{"compound": "TlSn2Br5", "space_group": "#140", "system": "(001) surface, terminated by a half layer of Sn2Br over 2 Br, from the bulk band edges", "method": "HSE06 hybrid DFT", "valence band maximum below the vacuum level [eV]": 6.12}
{"compound": "Cu2GaAlTe4", "space_group": "#82", "system": "(101) surface, terminated by Te over Al, from the bulk band edges", "method": "r²SCAN+rVV10", "valence band maximum below the vacuum level [eV]": 4.93}